DFT results

Task: estimate the Boltzmann equation in r2SCAN result for Li2MgPdO3 in Pmmm (temperature: 300).
Answer: r2SCAN BTE lattice thermal conductivity at 300 K, averaged over x, y and z 12.03 W/mK, mode-averaged phonon linewidth normalized by frequency at 300 K with the r2SCAN meta-GGA 1.9 % and relative coherence contribution to the lattice thermal conductivity at 300 K (BTE, r2SCAN) 4 %

Task: estimate the hybrid DFT (HSE06) result for alabandite (manganese monosulfide).
Answer: theoretical E<sub>gap</sub> 2.82 eV

Q: What does r2SCAN+rVV10 give for the cesium mercury scandium selenide CsHgScSe<sub>3</sub> in #63 (gap: own, wavelength: 2000, thickness: 500)?
A: The birefringence (λ = 2000 nm) is 0.396.

Q: What does DFT (r2SCAN) give for the Ba-Ca-Ga compound Ba<sub>2</sub>CaGa in #63?
A: The density ρ is 3.64 g/cm³ and the cohesive energy (E<sub>coh</sub>) is 2.48 eV atom⁻¹.

Task: estimate the DFT (r2SCAN) result for the zirconium ruthenium silicide ZrRuSi in #189.
Answer: density ρ 7.69 g/cm³, E<sub>compound</sub> − E<sub>competing</sub> phases 10 meV/atom, cohesive energy (E<sub>coh</sub>) 6.54 eV atom⁻¹ and electronic density of states at the Fermi level N(E<sub>F</sub>) 0.43 per eV per atom

Q: What does DFT (r2SCAN) give for HfRuBe2 in Cmcm?
A: The heat of formation is -0.29 eV atom⁻¹.

Q: What does DFT (PBEsol) give for the Ta-V-Os compound Ta<sub>2</sub>V<sub>3</sub>Os in #166?
A: The ω<sub>log</sub> is 21.5 meV, the London penetration depth λ<sub>L</sub> in the clean limit is 57 nm, the clean-limit coherence length is 1357 nm and the product λ⟨ω²⟩ of EPC constant and mean square phonon frequency is 251 meV².

Task: estimate the DFT (r2SCAN) result for Mg2Co3Al2 in I4/mmm.
Answer: total magnetic moment per atom 0.00 μB per atom